DFT results

O-covered Rh(111) at a coverage of 16.1 O atoms/nm², starting from the clean surface (0.75 nm² surface cell) was studied in r²SCAN+rVV10 (remark: from a provisional projection; r2SCAN+rVV10's magnetism here may be an artefact), where its mean O-Rh ICOHP (added O bonded to 3 Rh, in an fcc hollow) equals -3.45 eV and its mean O-Rh bond order ICOBI (added O bonded to 3 Rh, in an fcc hollow) equals 0.47.